Calculated properties

HfZrTi2Nb2N6 [P3m1], 1 + 1 superlattice
functional: r2SCAN+rVV10
mean atomic volume: 10.7 A^3/atom

Pb4S2SeTe [Pm]
functional: GGA-PBEsol
mean atomic volume: 28.9 A^3/atom

Co1 Cu1 [P-3m1, #164]
functional: GGA-PBEsol
remark: doubtful: it includes the strain energy of another functional's geometry
enthalpy of formation: 0.08 eV/atom

GeSe, sheet
functional: PBE+SOC
remark: doubtful
CBM depth below vacuum: 3.57 eV